2H-WSe2, pair made of substitutional Mo on the W site and a H interstitial, 2H phase, experimental lattice parameters, +1 charge state, Cs symmetry
functional: DFT (PBEsol)
⟨d(H–W)⟩ over 3 W neighbors of the defect H: 1.913 angstrom